Q: What does DFT-r2SCAN give for titanium on the hafnium site in ordered Hf0.5Zr0.5O2 [Pc] (polar orthorhombic phase, Hf and Zr in alternate (001) planes, charge 0, atom: O with 1 Hf at 2.08 Å, 2 Zr at 2.09 to 2.21 Å and 1 Ti at 2.41 Å, 2.4 Å from the defect)?
A: The Bader charge of O (ground state) is -1.31 e and the change in the Bader charge of O (from the perfect crystal) is 0.03 e.